First-principles data

DFT (PBEsol) predicts that the (110) surface plane of Ti2V2GaS8 (Imm2, no. 44) (4.8-Å-thick slab) has a net magnetic moment μ of 0.0 μB/atom. HSE12s predicts that the (010) surface plane of double perovskite La2ZnIrO6 (11.5-Å-thick slab) has a net magnetic moment μ of 0.1 μB/atom. DFT (PBEsol) gives the (0001) surface plane of D019 Co3Pt (4.1-Å-thick slab) a net magnetic moment μ of 1.4 μB/atom. r2SCAN meta-GGA gives Cu3CoSe4 (P-43m, no. 215) a net magnetic moment μ of 0.5 μB/atom. DFT-LDA gives the (100) surface plane of RbMnP (P4/nmm, no. 129) (13.4-Å-thick slab) a net magnetic moment μ of 0.7 μB/atom. DFT (PBEsol) predicts that the (10-10) surface plane of Mn3Rh2Pt (P-3m1, no. 164) (7.4-Å-thick slab) has a net magnetic moment μ of 2.1 μB/atom. SOGGA predicts that the (100) surface plane of SrV3O8 (C2/m, no. 12) (4.3-Å-thick slab) has a net magnetic moment μ of 0.1 μB/atom. r2SCAN meta-GGA predicts that LiIrF6 (R-3, no. 148) has a net magnetic moment μ of 0.2 μB/atom. HISS gives Co2PdNi2 (I4/mmm, no. 139) a net magnetic moment μ of 1.2 μB/atom. DFT (PBEsol) predicts that HfZr2Fe9 (R-3m, no. 166) has a net magnetic moment μ of 1.0 μB/atom. r2SCAN+rVV10 predicts that the (010) surface plane of Fe2GeO5 (Cmcm, no. 63) (9.8-Å-thick slab) has a net magnetic moment μ of 1.2 μB/atom. DFT (PBEsol) gives the (11-20) surface plane of Ir2Co3Ag (P3m1, no. 156) (8.0-Å-thick slab) a net magnetic moment μ of 1.0 μB/atom.